Computed values

r2SCAN gives zhangpeishanite (BaFCl) (at 4.5 GPa) an effective mass of electrons of 0.52 m_0. PBE gives HfGe3O8 (Pmmm) an effective mass of electrons of 0.24 m_0. PBE+D3 gives InGa3TeSe3 (P3m1) (+2.4% shear strain between [1-100] and [11-20]) (remark: doubtful: the gap is so narrow that the bands may be inverted) an effective mass of electrons of 0.06 m_0. PBEsol predicts that TiO2(B) (C2/m) (-1.5% biaxial strain in the (001) plane) has an effective mass of electrons of 1.78 m_0. Experimentally, unstrained TiO2 (anatase, I41/amd) has an electron mass of 1 m_e (approximate). r2SCAN predicts that GaOsBa2O6 (#225) (remark: not the ground state) has an effective mass of electrons of 1.22 m_0. PBE+D3(BJ) gives Sn2Li2O5 (#37) (uniaxially strained by +0.5% along [010]) an effective mass of electrons of 0.43 m_0. PBEsol gives B-tantalum(V) oxide (#15) ([001], [010] shear strain component = +6.75%) (remark: doubtful) an effective mass of electrons of 1.09 m_0. PBE predicts that cobalt gallate (#227) (uniaxially strained by +1% along [110]) has an effective mass of electrons of 0.33 m_0. LAK gives Ge3Si3N8 (#174) (under biaxial strain of -1% in the (0001) plane) an effective mass of electrons of 0.37 m_0. LDA predicts that Ir4AlLiO8 (#216) has an effective mass of electrons of 0.53 m_0. r2SCAN+D3(BJ) predicts that AlGa3B2N6 (#8) (at 2.5 GPa) has an effective mass of electrons of 0.31 m_0. PBE gives InGa4P5 (Imm2) (+1.5% uniaxial strain along [100]) an effective mass of electrons of 0.08 m_0. PBEsol gives MgHgS2 (#186) an effective mass of electrons of 0.11 m_0. PBEsol gives InKBr2 (#164) an effective mass of electrons of 0.37 m_0. PBE+D3 predicts that In2GeSiO7 (Cm) (+3.6% biaxial strain in the (001) plane) has an effective mass of electrons of 0.28 m_0. PBE gives GaInLu2O6 (#187) an effective mass of electrons of 0.33 m_0. PBE+U predicts that Cu2ScAlO4 (C2/m) has an effective mass of electrons of 0.58 m_0. r2SCAN+rVV10 gives Sn5Ge3O8 (Cm) (at 1 GPa) an effective mass of electrons of 0.39 m_0. r2SCAN predicts that SnMgSiO5 (#38) (uniaxially strained by +2.4% along [001]) has an effective mass of electrons of 0.37 m_0. PBE gives Cd2ZnS3 (C2) (+2% biaxial strain in the (001) plane) an effective mass of electrons of 0.14 m_0. r2SCAN gives ZrHf2O6 (#139) (at 4 GPa) an effective mass of electrons of 1.02 m_0. PBEsol predicts that a two-dimensional crystal of Sn3Se4S2 (-2% in-plane uniaxial strain perpendicular to the shortest lattice vector) has an effective mass of electrons of 0.33 m_0. rev-vdW-DF2 gives ScGe2SbSe5 (#156) (remark: doubtful) an effective mass of electrons of 0.57 m_0. r2SCAN gives SnSi4C5 (#44) an effective mass of electrons of 0.29 m_0. r2SCAN predicts that SnTiBa2O6 (#123) has an effective mass of electrons of 0.39 m_0. PBEsol gives CsRbGa2BrCl5 (Imm2) (remark: doubtful) an effective mass of electrons of 0.30 m_0. PBEsol gives SnZrSSe3 (#156) an effective mass of electrons of 0.41 m_0. PBEsol gives LuY3O6 (#146) an effective mass of electrons of 0.45 m_0. PBEsol gives Zn2SSe (#156) (under biaxial strain of -3.6% in the (0001) plane) an effective mass of electrons of 0.14 m_0. r2SCAN predicts that Al4AsP3 (#215) has an effective mass of electrons of 0.30 m_0. PBEsol predicts that TaLaMg2N4 (#119) has an effective mass of electrons of 0.23 m_0. PBE predicts that AlAuSe2 (#194) has an effective mass of electrons of 0.14 m_0.